Calculated properties

RPBE predicts that interstitial O at the B20 CoSi(001)/N-terminated TiN(111) interface (area per solute 1.15 nm², supercell with 6:15 surface cells, rotation angle 0°, in-plane strains in TiN of 1.5% and -2.4%) (remark: the same calculation in r2SCAN missed its lab check; an idealized interface, with no sites tried inside the TiN; the host has moments that may be an artifact; the interface was relaxed in a higher electronic state) has a Rice-Wang change in the work of separation per solute atom (negative if embrittling) (solute on the TiN fracture surface) of 0.67 eV.
HSE06 + Boltzmann transport with a constant relaxation time predicts that Sc$_3$Cu$_4$Si$_4$ [Immm, orthorhombic] (r2SCAN-optimized geometry with lattice parameters a < b < c) (remark: the same calculation in r2SCAN missed its lab check on Hall coefficients for a constant mean free path; a component's sign depends on the scattering that is assumed; so anisotropic that a polycrystal's value can lie far from the mean) has an ordinary weak-field Hall coefficient at 295 K (negative if electron-like) (field along a) of 5.55 ×10⁻¹⁰ m³/C, an ordinary weak-field Hall coefficient at 295 K (negative if electron-like) (field along b) of -0.914 ×10⁻¹⁰ m³/C, an ordinary weak-field Hall coefficient at 295 K (negative if electron-like) (field along c) of 10.0 ×10⁻¹⁰ m³/C and an ordinary weak-field Hall coefficient at 295 K (negative if electron-like) (averaged over directions) of 4.88 ×10⁻¹⁰ m³/C.
r2SCAN + Landauer transport gives the fcc Ir(111) / Mo-terminated A15 Mo3Al(001) junction (listed from the bottom up, matched at 15:4 surface cells, strained by up to 1.5%, each crystal's close-packed rows turned from the last one's by 14°) (remark: this method missed its lab check on sharp joins of pure metals; an idealized interface) a specific resistance of 1.89 fΩ m², a mean electron reflection probability (incident from the lower Ir) of 82.6 %, a mean electron reflection probability (incident from the upper Mo3Al) of 40.8 % and a Landauer conductance per area of 0.3269 ×10¹⁵ S/m².
LAK on r2SCAN geometries predicts that germanium-doped SnO$_2$ (P42/mnm) with [Ge_Sn] = 5.7×10²⁰ cm⁻³ (2.08% of that sublattice) (non-SOC calculation, ordered array of neutral impurities, host at its undoped r2SCAN lattice constants) (remark: the same calculation in HSE06 missed its lab check) has a calculated change in the band gap on doping (between the host-like band edges) of -0.074 eV.
r2SCAN+rVV10 predicts that a free-standing (001) film of 4 cation layers cut from monoclinic (P21/c) HfO2 (in-plane lattice relaxed, with areas as cut, bare) (remark: this method missed its lab check; the film left that phase as it relaxed, and what it became depends on the search) has a change from the bulk in the spacing between cation layers 1 and 2 (counted from the surface, mean of both faces) of -7.0 % and a change from the bulk in the spacing between cation layers 2 and 3 (counted from the surface, mean of both faces) of 10.7 %.
r2SCAN+rVV10 on rescaled PBEsol geometries gives the ledge along [1$\bar{1}$1] on the (110)-oriented surface of molybdenum disilicide (C11b structure, unreconstructed, one layer high, from the vicinal (3 2 -1) surface with terraces 9.8 Å wide, third lowest-energy edge termination in PBEsol at midway chemical potentials, whose least coordinated atom is Mo with 5 neighbours, with 1 fewer Si atom per period than the crystal and its terraces would have) (remark: this method missed its lab check) a step formation energy per period (chemical potentials midway between the pure elements' limits) of 1559 meV, a step formation energy per length (chemical potentials midway between the pure elements' limits) of 345.4 meV/Å, a step formation energy per period (Mo-rich, at pure Mo's chemical potential) of 1192 meV and a step formation energy per period (Si-rich, at pure Si's chemical potential) of 1927 meV.
DFT-HSE06 predicts that a hydrogen interstitial neighboring a titanium substitutional on aluminum in wurtzite aluminum nitride [P6$_3$mc, hexagonal] (ground-state structure at each charge state q) (remark: not checked against measurements) has a change in formation energy at a hydrostatic volume change of -1.5% (charge -1, Fermi level at the valence band top) of 168 meV, a change in formation energy at a hydrostatic volume change of +1.5% (charge -1, Fermi level at the valence band top) of -166 meV, a change in formation energy at -2% biaxial strain in the (001) plane (charge -1, Fermi level at the valence band top) of 490 meV, a change in formation energy at +2% biaxial strain in the (001) plane (charge -1, Fermi level at the valence band top) of -534 meV, a change in formation energy at -1% strain under uniaxial stress along [100] in the most favourable orientation (charge -1, Fermi level at the valence band top) of 95 meV and a change in formation energy at +1% strain under uniaxial stress along [100] in the most favourable orientation (charge -1, Fermi level at the valence band top) of -96 meV.
r2SCAN+rVV10 with PBEsol's Born charges and ε∞ gives the RP-type layered perovskite Ba$_2$ZrO$_4$ (stress-free, space group I4/mmm, the ideal Ruddlesden-Popper cell's axes a ≤ b, single domain at 0 K and fixed strain) (remark: not checked against measurements; functionals give different space groups) a permittivity between fields of ±1 MV/cm (along b) of 40.5, a polarization induced by 1 MV/cm (along b) of 3.49 μC/cm² and an energy density stored at 1 MV/cm (along b) of 1.74 J/cm³.
PBEsol ΔSCF on r2SCAN geometries gives an oxygen vacancy neighboring a phosphorus substitutional on silicon in alpha-quartz silicon dioxide [P3$_2$21, trigonal] (charge -1, atom: Si with 4 O at 1.63 to 1.88 Å and 1 P at 2.33 Å, 1.2 Å from the defect) (remark: such values missed their lab check; the frozen core may make Si's shifts 10 to 20% too large) a core-level Si 2p binding-energy shift (relative to the perfect crystal) of -1.76 eV.
RPBE gives adsorbed AsH$_3$ on bare Pt(111) (coverage 0.94 per nm², reacted: split into As (on Pt) and 3 × H (on Pt), 3 As-H bonds opened) (remark: the same calculation in r2SCAN+rVV10 missed its lab check; other products may be lower) a reactive adsorption energy from the gas (negative if exothermic) of -2.97 eV.
DFT-PBEsol predicts that Se on Ge's site in zinc-blende GeSi [F-43m] (ordered model, charge +2) (remark: from a small supercell, whose images affect the defect strongly) has an on-site force constant of Se (in any direction) of 6.7 eV/Å².
harmonic transition-state theory on RPBE//rev-vdW-DF2 predicts that dissociation of adsorbed CH$_3$N(CH$_3$)CH$_2$C(CH$_3$)O into adsorbed CH$_3$N(CH$_3$)CH$_2$C(CH$_2$)O and an adsorbed H atom on Ni-terminated δ-Ni$_2$Si(100) (axes b < a < c) has a log10 of the forward rate constant in s⁻¹ (200 °C) of 5.8, a log10 of the forward rate constant in s⁻¹ (300 °C) of 6.9, a log10 of the forward rate constant in s⁻¹ (400 °C) of 7.6, a log10 of the backward rate constant in s⁻¹ (300 °C, per site at unit coverages) of 7.5 and a log10 of the reaction probability per collision from the gas (300 °C) of -9.1.
harmonic transition-state theory on r2SCAN+rVV10//rev-vdW-DF2 predicts that the elementary step Al(CH$_3$)$_2$Cl* + TaI$_5$* → Al(CH$_3$)$_2$ClI* + TaI$_4$* on Al-terminated Al$_3$Ta(110) (remark: the same calculation in rev-vdW-DF2 missed its lab check on barriers; close to its periodic image, so may depend on the cell's size; further bonds break past the saddle) has a log10 of the forward rate constant in s⁻¹ (200 °C, per site at unit coverages) of 2.5, a log10 of the forward rate constant in s⁻¹ (300 °C, per site at unit coverages) of 4.1, a log10 of the forward rate constant in s⁻¹ (400 °C, per site at unit coverages) of 5.2 and a log10 of the backward rate constant in s⁻¹ (300 °C, per site at unit coverages) of -3.3.
DFT-r2SCAN gives $\mathrm{V_{Al}}$-mediated $\mathrm{Ge_{Al}}$ diffusion in alpha-aluminium oxide (path: the lowest for long-range travel within one plane, charge -2) (remark: a rival form or path lies close; not checked against measurements) a lowest principal value of the saddle's elastic dipole less the ground state's orientation average (positive if it expands the crystal) of -10.5 eV, a middle principal value of the saddle's elastic dipole less the ground state's orientation average (positive if it expands the crystal) of -0.4 eV and a highest principal value of the saddle's elastic dipole less the ground state's orientation average (positive if it expands the crystal) of 19.7 eV.
r2SCAN+rVV10 gives a free-standing (110) film of 4 cation layers cut from polar orthorhombic (Pca21) ZrO2 (polar axis c, bare) (remark: not checked against measurements) an effective coordination number in cation layer 1 (counted from the surface, mean of both faces) of 5.3 and an effective coordination number in cation layer 2 (counted from the surface, mean of both faces) of 6.6.
DFT-HSE06 gives a chromium substitutional on silicon in beta-silicon nitride (μ$_{tot}$(q = -1) = 3 μB, μ$_{tot}$(q = -2) = 4 μB) (remark: such energies were too low in their lab check) a vertical emission energy if radiative (electron capture at charge -1) of 0.87 eV, a vertical photoionization energy (electron release from charge -2) of 2.40 eV, a vertical emission energy if radiative (hole capture at charge -2) of 3.37 eV and a vertical photoionization energy (hole release from charge -1) of 4.90 eV.